First-principles data

1. cubic SrTiO$_3$, Mn-for-Sr substitution: DFT-HSE06 (remark: this method missed its lab check) minimum stable charge state 0.00 e